DFT results

Task: estimate the r²SCAN + T-matrix and Boltzmann transport result for Cr on Si's site in 4H-SiC in P63mc (4H polytype, hexagonal (h) Si site, neutral, 2 unpaired electrons, averaged over directions) (remark: this method missed its lab check; leaves out scattering by the defect's spin or reorientation).
Answer: defect density required to reduce the lattice thermal conductivity by 10% at 300 K 7.8e+18 cm^-3 and defect density required to reduce the lattice thermal conductivity by 50% at 300 K 1.7e+20 cm^-3